Crystal & Space group & Case & Theory & Result \\
\hline
HfRuNiZn & Pmmm, no. 47 & point defect $\mathrm{Co_{Ni}}$, 1 in 8 & r2SCAN+rVV10 & density of states within about 0.4 eV of the Fermi level 0.273 states/eV per atom \\
LaYRu$_{4}$ & F$\bar{4}$3m, no. 216 & - & DFT (PBEsol) & density of states within about 0.4 eV of the Fermi level 1.380 states/eV per atom \\
Mn$_{3}$FeS$_{6}$ & R$\bar{3}$, no. 148 & point defect $\mathrm{Ni_{Mn}}$ (site 1 of 2), 1 in 9 & DFT (PBEsol) & density of states within about 0.4 eV of the Fermi level 0.630 states/eV per atom; spin polarisation near the Fermi level -22.82 %; net spin moment of the cell 20.57 μB; largest spin moment on one atom 2.411 μB \\
Sr$_{3}$Ga$_{2}$GeSi & C2, no. 5 & point defect $\mathrm{As_{Ge}}$, 1 in 5 & hybrid DFT (HSE06) & density of states within about 0.4 eV of the Fermi level 0.259 states/eV per atom \\
TiWPt$_{2}$Si$_{4}$ & P4/mmm, no. 123 & point defect $\mathrm{V_{Pt}}^{0}$ (next to 2 Pt, 8 Si and 4 W), 32-atom cell & HSE12s & density of states within about 0.4 eV of the Fermi level 0.413 states/eV per atom \\
ordered MoVS$_{2.5}$Se$_{1.5}$ & Pm, no. 6 & point defect $\mathrm{Se_{Mo}}^{0}$ (next to 6 S), 24-atom cell & HSE06+D3(BJ) & density of states within about 0.4 eV of the Fermi level 0.275 states/eV per atom \\
Ba2Pt5Si & I4mm & Pb substituting for Si, 1 in 4 & hybrid DFT (HSE06) & density of states within about 0.4 eV of the Fermi level 0.281 states/eV per atom \\
Ru3CuAl4 & P4/mmm & Zn substituting for Al, 25% Zn & hybrid DFT (HSE06) & density of states within about 0.4 eV of the Fermi level 0.423 states/eV per atom \\
ZrTi$_{4}$Mn & C2/m, no. 12 & - & DFT (r2SCAN) & density of states within about 0.4 eV of the Fermi level 0.881 states/eV per atom \\
Pt$_{3}$Cu$_{8}$ & C2/m, no. 12 & - & r2SCAN+rVV10 & density of states within about 0.4 eV of the Fermi level 0.344 states/eV per atom \\
Hf$_{5}$BN$_{4}$ & I4/m, no. 87 & point defect $\mathrm{Se_{N}}$, 1 in 12 & r2SCAN+D3(BJ) & density of states within about 0.4 eV of the Fermi level 0.252 states/eV per atom \\
LaAs$_{5}$ & P2$_{1}$/m, no. 11 & - & DFT (PBEsol) & density of states within about 0.4 eV of the Fermi level 0.215 states/eV per atom \\